First-principles data

Compound	Space group	Case	Theory	Remark	Result
BaH₂I₂O₇	C2/c	O-site S (SO) (site 4 of 4), 1 out of 14	GGA-PBEsol	-	cell length a 13.68 Å; b-axis lattice constant 8.167 Å; cell parameter along the c axis 9.261 Å; average nearest-neighbor distance at the doped site 2.290 Å; change in cell volume per atom 7.343 %
FeCo₄Ni₇(001)	P1̄	18.0 Å slab	LDA	-	computed VBM–CBM gap 0.0 eV
HfTi₄N₄	I4/m	neutral antisite Ti on the Hf sublattice (TiHf), vs. pure elements, 36 atoms/cell	HSE	doubtful: it includes the strain energy of another functional's geometry	defect formation enthalpy ΔH_f -0.2 eV
Zn₃In₂Ge₃N₈	Pm	N-site C (CN) (site 2 of 8), 1 out of 16	vdW-DF2	doubtful: it includes the strain energy of another functional's geometry	substitution energy E_sub 1.9 eV
BaSi₇P₁₀	P1	P-site Ge (GeP) (site 3 of 10), 1 out of 20	LDA	doubtful: it includes the strain energy of another functional's geometry	substitution energy E_sub 1.5 eV
Sr₂Cu₂GeSi	P4mm	-	MACE-MPA-0 (machine-learned potential)	-	volume per atom 23 Å³ per atom
Sn₂Te₅	C2/m	-	BEEF-vdW	doubtful: it includes the strain energy of another functional's geometry	formation enthalpy -0.1 eV per atom
ikunolite (Bi₄S₃)	R3̄m	S-site Te (TeS) (6-fold site), 1 out of 12	rVV10	-	density of states within about 0.4 eV of the Fermi energy 0.226 states/eV per atom
ErH3	P-3c1	neutral H vacancy (9-fold site), 24-atom cell	GGA-PBEsol	-	average outward displacement of the defect's nearest neighbors -0.039 Å; largest host-atom relaxation distance 0.134 Å
CrAl	-	(110)-oriented slab, thickness: approx. 11 Å	WC	doubtful	magnetic moment 0.2 Bohr magnetons per atom
Cu₂ZnSnO₄	C2/m	neutral Sn vacancy (VSn), vs. pure elements, 32 atoms/cell	PET-OMat-S+D3(BJ) (machine-learned potential)	-	defect formation enthalpy ΔH_f 6.7 eV
TaSn₃Te₅SSe₂	Pm	-	r²SCAN+rVV10	-	volume per atom 30 Å³ per atom
ordered Cd₀.₅Zn₀.₅O	I4̄2d	neutral Cd vacancy (VCd), vs. pure elements, 32 atoms/cell	HSE	doubtful: it includes the strain energy of another functional's geometry	defect formation enthalpy ΔH_f 5.1 eV
Mg₂Cd₃Se₂Te₃	I4̄m2	-	GGA-PBEsol	-	formation enthalpy -0.6 eV per atom
UGeTe	I4/mmm	-	LDA	doubtful: it includes the strain energy of another functional's geometry	formation enthalpy -0.4 eV per atom
Ti2Pt3Zn2	R-3m	-	LDA	-	density of states within about 0.4 eV of the Fermi energy 0.593 states/eV per atom
MgMnAu₁₄	P4/mmm	neutral H interstitial (Hᵢ), vs. pure elements, 32 atoms/cell	GGA-PBEsol	-	defect formation enthalpy ΔH_f 0.8 eV
Co₂AlSiGe₂	P4̄m2	-	r²SCAN	-	ρ 6.319 g/cm³; average nearest-neighbor distance 2.385 Å; mean Si–neighbor distance (4 nearest neighbors) 2.387 Å; mean Al–neighbor distance (4 nearest neighbors) 2.387 Å
HfSnS₄	P3m1	Hf-site Nb (NbHf) (site 1 of 2), 1 out of 6	vdW-DF-cx	doubtful: the moment doesn't fit the electron count, so bands are partly filled on this k-mesh	net magnetic moment of the simulation cell (spin only) 0.624 Bohr magnetons; largest local magnetic moment (spin contribution) 0.364 Bohr magnetons
RbNaCdO2	-	(001) film, about 7 Å thick (on the ordered crystal's own axes), with K for the outermost Rb	HSE	-	computed minimum direct band gap 2.661 eV
ordered Hf₀.₅Ti₀.₅S₂	C2/m	-	HISS	-	computed VBM–CBM gap 1.5 eV
MgAl₂Se₄	R3̄m	2D sheet, 2 monolayers	rVV10	-	conduction-band effective mass 0.15 m_0
Na₂LiCoH₆	-	(110)-oriented slab, ca. 7 Å thick, outermost hydrogen exchanged for fluorine	GGA-PBEsol	-	thickness between the outermost atoms 7.537 Å; distance from a substituent to the closest unsubstituted atom of the slab 1.868 Å
TiNb2	I4/mmm	(001) surface, 9.6 Å film	GGA-PBEsol	-	WF 3.8 eV
NbV5W4	P4/mmm	(110) surface, 6.5 Å film	r²SCAN	doubtful	density of states within about 0.2 eV of the Fermi energy 1.075 states/eV per atom
Co₃Pd(100)	I4/mmm	3.6 Å slab	r²SCAN+rVV10	-	density of states within about 0.2 eV of the Fermi energy 0.770 states/eV per atom; electron spin polarization in an energy window around E_F -63.05 %; largest local magnetic moment (spin contribution) 2.120 Bohr magnetons
LiBaInCl6	P312	neutral Cl interstitial, 27-atom cell	HSE	-	largest host-atom relaxation distance 1.973 Å
La₈PtPd₅	I4̄	neutral Pd vacancy (VPd) (site 1 of 2), vs. pure elements, 28 atoms/cell	HSE	doubtful: it includes the strain energy of another functional's geometry	defect formation enthalpy ΔH_f 1.9 eV
Si5GeSn4	I-4m2	P substituting for Si (site 3 of 3), 1 in 15	HSE	doubtful: it includes the strain energy of another functional's geometry	substitution energy E_sub 0.4 eV
RuPdGa2	P4/mmm	-	HSE	-	computed VBM–CBM gap 0.0 eV
Zr₂PtS₆	P3̄m1	Pt-site vanadium, 1 out of 4	HSE06+D3(BJ)	-	computed occupied-unoccupied gap 0.000 eV; net magnetic moment of the simulation cell (spin only) 1 Bohr magnetons; largest local magnetic moment (spin contribution) 1.465 Bohr magnetons
β-MoGe2	I4/mmm	-	PBEsol+DMFT	-	largest local d moment surviving at long times in the paramagnet 0.052 Bohr magnetons; largest instantaneous d-electron local moment 1.711 Bohr magnetons; quasiparticle mass enhancement 1.069